Computed values

Task: estimate the r2SCAN ΔSCF on r2SCAN+rVV10 geometries result for an Al atom (in CH3Al; bonded to C, and to 3 O of the surface) of the adsorbed product of the step O-H* + O-AlMe2* → (O)2AlMe* + CH4 (earlier: AlMe3 monomer binds at O-H and loses Me as CH4) on hydroxylated α-Al2O3(0001), with 15.3 bridging OH per nm² (coverage 0.73 per nm²) (remark: its lab check passed, but had no case like this; the product may have lower forms).
Answer: ΔBE(Al 2p3/2) vs. the substrate peak -0.13 eV, initial-state contribution to the Al 2p3/2 core-level shift relative to the substrate peak -0.46 eV and final-state component of the Al 2p3/2 CLS (referenced to the substrate line) 0.33 eV